First-principles data

| crystal | case | functional | remark | result |
|---|---|---|---|---|
| bare (001) surface of C54-TiSi$_2$ | surface Ti atom (bonded to 6 Si, and to O, Cl and Mo of the adsorbate; 0.1 Å above the adsorbate-free surface's top heavy atom) beside reacted MoOCl4 (split into Cl2Mo (on Si and Ti), O (on Si and Ti) and 2 × Cl (on Ti)), θ = 0.64 nm⁻² | RPBE ΔSCF on r2SCAN+rVV10 geometries | its lab check passed, but had no case like this; the thin slab distorts; the surface is metastable, as it has a lower form; its calibration, in a metal, may not carry over; other products may be lower | Ti 2p3/2 binding energy (referenced to the Fermi level, calibrated to one measured line) 454.11 eV |
| clean TiN(100) surface | surface Ti atom (bonded to 5 N, and to 2 C of the adsorbate; 0.3 Å above the adsorbate-free surface's top heavy atom) beside intact adsorbed RuCpEt(CO)2, θ = 0.86 nm⁻² | PBEsol ΔSCF on r2SCAN+rVV10 geometries | its lab check passed, but had no case like this; its calibration, in a metal, may not carry over | Ti 2p3/2 binding energy (referenced to the Fermi level, calibrated to one measured line) 454.88 eV |
| clean (101) face of TiO$_2$ in the anatase structure | surface Ti atom (bonded to 6 O, and to O of the adsorbate; 1.4 Å below the adsorbate-free surface's top heavy atom) beside adsorbed atomic O, θ = 0.86 nm⁻² | r2SCAN ΔSCF on r2SCAN+rVV10 geometries | its calibration, in a metal, may not carry over; less sure for a transition metal in a compound | Ti 2p3/2 core-level binding energy (CLBE, from the surface's pre-adsorption vacuum level, aligned to one measured peak) 463.59 eV |
| bare Ti(0001) slab | surface Ti atom (bonded to H and 9 Ti; level with the adsorbate-free surface's top heavy atom; one of 2 alike) beside reacted EtSH (split into C2H5S (on Ti) and H (on Ti)), θ = 0.84 nm⁻² | PBEsol ΔSCF on r2SCAN+rVV10 geometries | its lab check passed, but had no case like this; other products may be lower | Ti 2p3/2 binding energy (referenced to the Fermi level, calibrated to one measured line) 453.66 eV; Ti 2p3/2 CLS relative to the substrate component -0.07 eV |